the gas-phase reaction Zn(hfac)2 → Zn(hfac) + hfac, hfac: hexafluoroacetylacetonato by PBE0-D3(BJ) -> Zn-O bond distance to the departing ligand in the reactant complex 1.941 Å, total bond order to the leaving ligand (Wiberg-Mayer analysis) 0.41, Bader charge of the leaving ligand in the reactant -0.70 e, electronic bond dissociation energy without fragment relaxation 473 kJ mol⁻¹
the gas-phase reaction ZnMe(OH) → ZnMe + OH by PBE0-D3(BJ) -> Zn-O bond distance to the departing ligand in the reactant complex 1.769 Å, total bond order to the leaving ligand (Wiberg-Mayer analysis) 0.43, relaxed stretching force constant of the bond being broken 351 N/m, Bader charge of the leaving ligand in the reactant -0.65 e, electronic bond dissociation energy without fragment relaxation 428 kJ mol⁻¹